DFT results

With r²SCAN, we obtain for an O interstitial (O_i) in m-hafnia (N↑ − N↓ equivalent to 1 μB at q = +1 and 0 μB at q = 0) (remark: one vibration describes it poorly; from an extrapolated curve; such values missed their lab check) a Huang Rhys factor (charge +1, from the geometry of charge 0) of 36.
Calculations on a complex of a N-site vacancy and an In-for-Ga substitution (VN–InGa) in α-gallium(III) nitride (N↑ − N↓ equivalent to 0 μB at q = +3 and 1 μB at q = +2) with HSE06 (remark: such energies were too low in their lab check) yield a vertical emission energy if radiative (electron capture at charge +3) of 2.24 eV and a vertical photoionization energy (hole release from charge +3) of 0.97 eV.
Calculations on an O atom (bonded to 1 In, 1 Ga and 2 Zn at 1.86 to 2.29 Å) in amorphous phase of InGaZnO4 (270 K/ps quench) (pristine, quenched model 6) with HSE06 on r2SCAN geometries (remark: such values missed their lab check; a learned potential made the glass) yield a quadrupole coupling C_Q of ¹⁷O of -3.35 MHz.
Calculations on H + Ga(C2H5)3 → H2 + Ga(CH3CH)(C2H5)2 (abstraction, gas phase) with transition-state theory with Eckart tunneling on PW6B95-D3(BJ)//ωB97X-D3(BJ) yield a log10 of the rate constant in cm³ molecule⁻¹ s⁻¹ (100 °C, high-pressure limit) of -11.8, a log10 of the rate constant in cm³ molecule⁻¹ s⁻¹ (200 °C, high-pressure limit) of -11.5, a log10 of the rate constant in cm³ molecule⁻¹ s⁻¹ (300 °C, high-pressure limit) of -11.2 and a log10 of the rate constant in cm³ molecule⁻¹ s⁻¹ (400 °C, high-pressure limit) of -11.0.
Calculations on the second intermediate in the aqueous cleavage of the Si-N bond of SiF3-N(SiH3)2 (a cluster model of silicon nitride) by HF with H3O⁺ (3 further explicit waters, etchant at 1 mol/L, its parts already together, associative path; at this point: adduct) with ωB97M-V/SMD//B3LYP-D4 yield a Si-N Wiberg bond order (bond to the leaving group) of 0.47, an intrinsic atomic orbital charge on the central Si of 2.05 e and an intrinsic atomic orbital charge on the leaving N of -1.11 e.
With ωB97M-V//ωB97X-D3(BJ), we obtain for F⁻ formation from gaseous SF3Br by electron-induced ion-pair dissociation, leaving SF2Br⁺ (remark: not checked against measurements) a thermochemical threshold energy at 0 K of 8.39 eV.
Calculations on a superlattice built from repeated rutile TiO2/SnO2 (001) bilayers (2:2 cation layers per repeat, no external stress) with HSE06 on r2SCAN+rVV10 geometries (remark: not checked against measurements) yield an energy relative to 0.5 rutile TiO2 + 0.5 rutile SnO2 of 109.9 meV per formula unit.
With scalar-relativistic MP2, we obtain for the niobium–tellurium neutral-atom pair in isolation (lowest electronic state found, relative to the separated-atom limit) (remark: not checked against measurements) an interaction energy (0.8 Å apart) of 614.0 eV, an interaction energy (0.9 Å apart) of 385.6 eV, an interaction energy (1 Å apart) of 252.5 eV, an interaction energy (1.1 Å apart) of 169.0 eV, an interaction energy (1.2 Å apart) of 113.7 eV and an interaction energy (1.3 Å apart) of 76.66 eV.
Calculations on LuRhGe (space group Pnma) (crystal structure from r2SCAN, cell edges b, a, c in order of increasing length) with r2SCAN + Boltzmann transport with a constant mean free path (remark: this method missed its lab check; the bands' parts of the mean Hall coefficient nearly cancel, so unequal scattering could change even its sign) yield an ordinary weak-field Hall coefficient at 295 K (negative if electron-like) (field along a) of 3.47 ×10⁻¹⁰ m³/C, an ordinary weak-field Hall coefficient at 295 K (negative if electron-like) (field along b) of 2.01 ×10⁻¹⁰ m³/C, an ordinary weak-field Hall coefficient at 295 K (negative if electron-like) (field along c) of -5.17 ×10⁻¹⁰ m³/C and an ordinary weak-field Hall coefficient at 295 K (negative if electron-like) (averaged over directions) of 0.107 ×10⁻¹⁰ m³/C.
With RPBE ΔSCF on r2SCAN+rVV10 geometries, we obtain for a surface Pt atom (bonded to 9 Pt, and to Ru of the adsorbate; 0.1 Å above the adsorbate-free surface's top heavy atom; one of 2 alike) beside the adsorbed product of the step RuCp2 → Ru(C5H5)* + C5H5* on adsorbate-free Pt (111) facet (coverage = 0.94/nm2) (remark: its lab check passed, but had no case like this; the program warned about the relaxation's electronic state; the product may have lower forms) a core-level Pt 4f7/2 binding energy (from the Fermi level, calibrated to one measured line) of 70.71 eV and a core-level Pt 4f7/2 binding-energy shift (relative to the substrate's own line) of -0.35 eV.
With a mean-field microkinetic model on RPBE//rev-vdW-DF2 (worse than guessing on published processes), we obtain for Co thermal ALD process CoCl2/O2/H2 on Co(0001) (doses: 10 Pa for 2 s then 100 Pa for 10 s then 100 Pa for 10 s, with 5 s purges) (remark: this model missed its lab check; growth may be false or begin too cold, as the functionals may put it too far downhill; self-limited growth) a net Co growth per cycle (200 °C) of 1.9 atoms/nm² and a net Co growth per cycle (300 °C) of 1.6 atoms/nm².
With scalar-relativistic MP2, we obtain for the zinc–cadmium neutral-atom pair in isolation (lowest electronic state found, relative to the separated-atom limit) (remark: not checked against measurements) an interaction energy (2.6 Å apart) of 0.205 eV, an interaction energy (2.8 Å apart) of 0.058 eV and an interaction energy (3 Å apart) of -0.012 eV.